1. SiHCl₃* dissociation into SiCl₃* and H* on Si-terminated Mo₃Si(110) with 11.8 preadsorbed N atoms per nm², 1.35 nm² surface supercell: r²SCAN+rVV10//rev-vdW-DF2 (remark: the same calculation in rev-vdW-DF2 missed its lab check on clean surfaces' barriers; the surface itself rearranges; the layer rearranges into a lower form than its reference; the layer rearranges into a higher form than its reference, and a lower one may exist; the layer has a lower arrangement that the search missed; counts from the reactant's rearranged layer; may include a further rebuilding of the surface) ETS − E(separately adsorbed products) 2.06 eV
2. SiH₂I₂* dissociation to SiH₂I* + I* on the (101̄2) face of Si-terminated NbSi₂ carrying 3.9 N(CH₃)₂ per nm², 1.53 nm² surface supercell: r²SCAN+rVV10//rev-vdW-DF2 (remark: the same calculation in rev-vdW-DF2 missed its lab check on clean surfaces' barriers; the layer rearranges into a higher form than its reference, and a lower one may exist; only an estimate, as no saddle converged) ETS − E(separately adsorbed products) 1.83 eV